Within RPBE//rev-vdW-DF2, CH<sub>2</sub>C(CH)CH<sub>2</sub> on Ru(0001) (remark: the same calculation in rev-vdW-DF2 missed its lab check) is found to have a formation energy (against CH4(g) and H2(g)) of 4.57 eV.

N_O in a-InGaZnO<sub>4</sub> (cooling rate 3 K/ps) (Fermi level at E<sub>c</sub>, reference states 1/2 N<sub>2</sub> and 1/2 O<sub>2</sub>, first shell of the O site before defect formation: Zn 1.96 Å, Ga 2.02 Å, In 2.19 Å, In 2.26 Å) was studied in r2SCAN meta-GGA (remark: a learned potential made the glass; not checked against measurements, and a related check on crystals missed; a single hole may be bound too weakly; one site in one model), where its formation energy (charge 0) equals 4.73 eV.